Simulation summary

When eta-Ti₃N₂ is calculated with SOGGA, the density of electronic states g(E) within roughly 0.2 eV on either side of the Fermi level is 0.527 states/eV per atom.
We ran BLYP on SbB₃N₄ (P-4m2) and found that its density of electronic states g(E) within roughly 0.2 eV on either side of the Fermi level is 0.173 states/eV per atom.